compound & case & functional & remark & segregation energy from a substitutional site in bulk NiSi (negative if bound) [eV] \\
\hline
Pnma NiSi(010) ∥ TaN(0001) (WC-type, Ta-terminated) coincidence interface with Al on an Ni site & substituting for Ni 1.3 Å from the interface plane, one solute atom per 1.42 nm², matched at 5:19 surface cells, rotated by 7.4°, TaN strained by 3.5% and -3% & DFT-r2SCAN & not checked against measurements; an idealized interface, with no sites tried inside the TaN & -1.35 \\
Ru substituting for Ni at the (011) twin boundary in MnP-type NiSi & substituting for Ni 2.7 Å from the boundary plane, one solute atom per 0.66 nm² & DFT-r2SCAN & not checked against measurements & -0.07 \\